{"formula": "bare Si(100), with buckled dimers (p(2×2))", "case": "C atom (bonded to 3 H and Al; one of 2 alike) of intact adsorbed AlMe2(OiPr), coverage 0.85 per nm²", "xc": "r2SCAN ΔSCF on r2SCAN+rVV10 geometries", "remark": "not checked against measurements; at best metastable, as a reacted form is lower", "initial-state part of the C 1s shift (relative to C bonded to 3 H and Al in gaseous AlMe2(OiPr)) [eV]": 0.26}
{"formula": "OH- and H-passivated Ge(100)-2×1 (one of each per dimer, OH lining one side of the row and H the other)", "case": "C atom (in C5H2F6O2; bonded to 2 C and O) of reacted hexafluoroacetylacetone (enol) (turned into C5H3F6O3 (with OH from the slab, on Ge)), surface concentration Γ = 0.78 nm⁻²", "xc": "r2SCAN ΔSCF on r2SCAN+rVV10 geometries", "remark": "not checked against measurements; other products may be lower", "initial-state part of the C 1s shift (relative to C bonded to O and 2 C in gaseous Hhfac, 1.31, 1.36 and 1.52 Å from its heavy neighbours) [eV]": -1.30}
{"formula": "hydroxylated alpha-phase Al2O3 (0001) with 15.3 × 10¹⁴ bridging OH groups per cm²", "case": "C atom (in C9H17N2Zr; bonded to 3 H and N; one of 4 alike) of the adsorbed product of the step O-H* + ZrCp(NMe2)3 → O-Zr(C5H5)(NMe2)2* + HNMe2, surface concentration Γ = 0.73 nm⁻²", "xc": "r2SCAN ΔSCF on r2SCAN+rVV10 geometries", "remark": "not checked against measurements; the product may have lower forms", "initial-state part of the C 1s shift (relative to C bonded to 3 H and N in gaseous ZrCp(NMe2)3) [eV]": -0.64}
{"formula": "bare, unpassivated (-111) surface of the monoclinic polymorph of HfO2", "case": "C atom (bonded to 2 C and 2 Co) of intact adsorbed dicobalt hexacarbonyl tert-butylacetylene, surface concentration Γ = 0.76 nm⁻²", "xc": "r2SCAN ΔSCF on r2SCAN+rVV10 geometries", "remark": "not checked against measurements; at best metastable, as a reacted form is lower", "initial-state part of the C 1s shift (relative to C bonded to 2 C and 2 Co in gaseous CCTBA) [eV]": -0.28}
{"formula": "buckled-dimer Si0.5Ge0.5(100)p(2×2) surface without adsorbates", "case": "C atom (bonded to 3 C and Ru) of intact adsorbed Ru(EtCp)2, surface concentration Γ = 0.82 nm⁻²", "xc": "r2SCAN ΔSCF on r2SCAN+rVV10 geometries", "remark": "not checked against measurements; one random arrangement of the alloy; partly dissociated, with a bond stretched by over 18%", "initial-state part of the C 1s shift (relative to C bonded to 3 C and Ru in gaseous Ru(EtCp)2) [eV]": 1.84}
{"formula": "SiO2/4H-SiC structure (polar faces) after nitridation", "case": "C atom (bonded to 4 Si at 1.87 to 1.90 Å; 2.4 Å from the defect's centre; 3.3 Å into the 4H-SiC from the interface at the C face (000-1) of 4H-SiC) at interstitial H (charge 0; spin moment 1 μB; 2.1 Å into the 4H-SiC from the interface at the C face (000-1) of 4H-SiC) in a stack", "xc": "PBEsol ΔSCF on HSE06 geometries", "remark": "atoms' shifts narrowly missed their lab check; one small model of the interface", "initial-state part of the C 1s shift (relative to the same atom without the defect) [eV]": -0.24, "final-state (screening) part of the C 1s shift (relative to the same atom without the defect) [eV]": 0.03}
{"formula": "clean (100) surface of TiN", "case": "C atom (in C3H8N; bonded to 3 H and N) of the adsorbed product of the step Hf(NEtMe)4 → Hf(NEtMe)3* + NEtMe*, surface concentration Γ = 0.86 nm⁻²", "xc": "r2SCAN ΔSCF on r2SCAN+rVV10 geometries", "remark": "not checked against measurements; the product may have lower forms", "initial-state part of the C 1s shift (relative to C bonded to 3 H and N in gaseous Hf(NEtMe)4, a mean over 4 such atoms, after adding the adsorbate-free surface's work function) [eV]": -0.02}
{"formula": "hydroxylated hexagonal La2O3(0001) (10.0 OH/nm²)", "case": "C atom (bonded to 3 F and C; one of 2 alike) of intact adsorbed hexafluoroacetylacetone (enol), surface concentration Γ = 0.83 nm⁻²", "xc": "r2SCAN ΔSCF on r2SCAN+rVV10 geometries", "remark": "not checked against measurements; one of several forms of this termination; the surface is metastable, as it has a lower form; a bond of the surface opens", "initial-state part of the C 1s shift (relative to C bonded to 3 F and C in gaseous Hhfac, a mean over 2 such atoms) [eV]": -2.05}
{"formula": "bare anatase TiO2(101)", "case": "C atom (bonded to O and 2 C) of intact adsorbed acetone, coverage 0.86 per nm²", "xc": "r2SCAN ΔSCF on r2SCAN+rVV10 geometries", "remark": "not checked against measurements", "initial-state part of the C 1s shift (relative to C bonded to O and 2 C in gaseous acetone) [eV]": 1.95}
{"formula": "clean (010) face of orthorhombic NiSi (Pnma, shortest axis b)", "case": "C atom (in C4H9S; bonded to 3 H and C) of reacted BuSH (split into C4H9S (on Si) and H (on Si)), surface concentration Γ = 0.89 nm⁻²", "xc": "r2SCAN ΔSCF on r2SCAN+rVV10 geometries", "remark": "not checked against measurements; the thin slab distorts; the surface is metastable, as it has a lower form; other products may be lower", "initial-state part of the C 1s shift (relative to C bonded to 3 H and C in gaseous BuSH, after adding the adsorbate-free surface's work function) [eV]": 0.41}
{"formula": "bare β-Si3N4 (0001) surface", "case": "C atom (bonded to 2 F and C) of intact adsorbed hexafluorobutadiene, surface concentration Γ = 0.67 nm⁻²", "xc": "r2SCAN ΔSCF on r2SCAN+rVV10 geometries", "remark": "not checked against measurements; the surface is metastable, as it has a lower form; at best metastable, as a reacted form is lower", "initial-state part of the C 1s shift (relative to C bonded to 2 F and C in gaseous C4F6) [eV]": 1.50}
{"formula": "bare Mo(110)", "case": "C atom (bonded to 2 H, C and Si) of intact adsorbed Si(nPr)(OMe)3, coverage 0.65 per nm²", "xc": "r2SCAN ΔSCF on r2SCAN+rVV10 geometries", "remark": "not checked against measurements; at best metastable, as a reacted form is lower", "initial-state part of the C 1s shift (relative to C bonded to 2 H, C and Si in gaseous Si(nPr)(OMe)3, after adding the adsorbate-free surface's work function) [eV]": 2.32}